DFT results

compound	symmetry	method	result
rhombohedral GdHIF	R-3m	r2SCAN+rVV10	area-normalized exfoliation energy 15.5 meV Å⁻²; exfoliation energy 26 meV atom⁻¹; single-layer ionisation potential 6.44 eV; monolayer electron affinity 3.67 eV
monoclinic CaPbBr4	P2/m	r2SCAN+rVV10	area-normalized exfoliation energy 10.2 meV Å⁻²; exfoliation energy 55 meV atom⁻¹; interlayer binding energy for an energetically more favourable stacking 10.6 meV Å⁻²
rhombohedral NiAl2Se4	R-3m	r2SCAN+rVV10	area-normalized exfoliation energy 15.4 meV Å⁻²; exfoliation energy 27 meV atom⁻¹; single-layer ionisation potential 4.79 eV; monolayer electron affinity 3.54 eV
monoclinic ZnSb2F8	C2/m	r2SCAN+rVV10	area-normalized exfoliation energy 23.7 meV Å⁻²; exfoliation energy 69 meV atom⁻¹; interlayer binding energy without relaxation of the isolated layer 29.1 meV Å⁻²; single-layer ionisation potential 6.80 eV
NiMnFeS3	P21/m	r2SCAN+rVV10	area-normalized exfoliation energy 21.8 meV Å⁻²; exfoliation energy 67 meV atom⁻¹; single-layer ionisation potential 5.31 eV; monolayer electron affinity 5.20 eV
orthorhombic NiTe5	Cmmm	r2SCAN+rVV10	area-normalized exfoliation energy 19.2 meV Å⁻²; exfoliation energy 75 meV atom⁻¹; interlayer binding energy for an energetically more favourable stacking 24.6 meV Å⁻²; N(E_F) of the monolayer 0.35 per eV per atom; monolayer WF 4.51 eV
ScCl3	R-3	r2SCAN+rVV10	area-normalized exfoliation energy 10.9 meV Å⁻²; exfoliation energy 48 meV atom⁻¹; single-layer ionisation potential 8.54 eV; monolayer electron affinity 4.22 eV; vertical distance between the top and bottom atoms of a layer 2.83 angstrom
rhombohedral ordered SnTe0.5Se0.5	R3m	r2SCAN+rVV10	area-normalized exfoliation energy 28.0 meV Å⁻²; exfoliation energy 107 meV atom⁻¹; interlayer binding energy without relaxation of the isolated layer 35.4 meV Å⁻²; interlayer binding energy for an energetically more favourable stacking 37.7 meV Å⁻²